Computed values

DFT (r2SCAN) gives a sulfur substitutional on oxygen in HfZrO<sub>4</sub> (space group Pc, no. 7) (an ordered alloy, in its lowest form at each charge) (remark: not checked against measurements) a defect relaxation volume in charge state +2 at E<sub>F</sub> = E<sub>VBM</sub> of 13.9 Å³, a defect relaxation volume in charge state +2 at E<sub>F</sub> = E<sub>CBM</sub> of 18.1 Å³, a strain derivative of the defect formation energy, dE_f/dε, for biaxial tension in the (001) plane, q = +2, E<sub>F</sub> at the VBM of -235 meV/% and a dE^f/dε under [100] uniaxial tension, charge state +2, E<sub>F</sub> = E<sub>V</sub> of -66 meV/%.
DFT (r2SCAN) predicts that an O atom (bonded to 2 In, 1 Ga and 1 Zn; 3.42 Å from the defect) at an O vacancy (charge 0; the missing O was bonded to 3 In; nearest metals In at 1.6 Å, In at 2.0 Å, In at 2.2 Å, Ga at 3.0 Å and Zn at 3.2 Å) in In-Ga-Zn oxide (amorphous, 4:2:3 metal atomic ratio) (remark: not checked against measurements; a learned potential made the glass; with the core hole its sign may differ) has an O 1s binding energy shift without final-state effects, relative to the O average in the defect-free film of 0.06 eV and a ΔE<sub>B</sub>(O 1s, initial state) with respect to the same site in the defect-free cell of 0.17 eV.
rev-vdW-DF2 gives the reaction SiBrCl3* → SiCl3* + Br* on Si-terminated C49-TiSi2(021) (axes a < c < b) (remark: the saddle is mainly another motion than the bond's breaking) a Si–Br distance in the transition state, breaking bond of 2.25 Å, a TS imaginary mode frequency with a frozen slab (absolute value) of 99 cm^-1, a Q<sub>ads</sub>^TS (Bader, net) of -0.25 e and a change in forward activation energy on including zero-point energy of -0.02 eV.
r²SCAN+rVV10 gives a full inhibitor layer of tris(dimethylamino)(methyl)silane (bound by SiMe(NMe2)3 → SiC5H15N2* + C2H6N*) on pristine Mo(110) (1.54 nm² cell, 1.3 molecules per nm²) (remark: this method missed its lab check on layers' densities and losses) a mean energy of reaction per molecule of -3.35 eV and a reaction energy of putting back the most weakly held molecule of -3.01 eV.
DFT (r2SCAN) predicts that rock salt-type GaN:Lu (41.7% of cations) (stress-free, one quasi-random Ga28Lu20N48 cell) (remark: the same calculation in r2SCAN+rVV10 missed its lab check) has a relative energy with respect to the wurtzite phase of 349.5 meV per formula unit.
scalar-relativistic PBE0 gives a neutral He atom interacting with a neutral Ti atom in vacuum (lowest electronic state found, head-on collision, by centre-of-mass energy) (remark: not checked against measurements) a r<sub>min</sub> at 1 eV of 1.575 Å, a r<sub>min</sub> at 3 eV of 1.337 Å, a r<sub>min</sub> at 10 eV of 1.070 Å, a r<sub>min</sub> at 30 eV of 0.812 Å, a r<sub>min</sub> at 100 eV of 0.547 Å and a r<sub>min</sub> at 300 eV of 0.3666 Å.
r²SCAN+rVV10 gives the reaction Co* + pyridine(g) → Co(py)* (py = pyridine) at the added Co atom (originally bonded to 4 Cl) on CoCl<sub>2</sub>(10-14) with one added CoCl<sub>2</sub> unit (1.49 nm² cell) (remark: not checked against measurements) a ligand-uptake reaction energy of -2.18 eV.
B3LYP-D4/C-PCM predicts that the sixth transition state in the aqueous cleavage of the Si-N bond of Si(NH2)F2-NHSiH3 (a cluster model of silicon nitride) by water (3 further explicit waters, in pure water, associative path; at this point: Si-N breaks) has a Si-N bond distance (bond to the leaving group) of 2.771 Å and an imag. freq. (abs. value) of 87 cm^-1.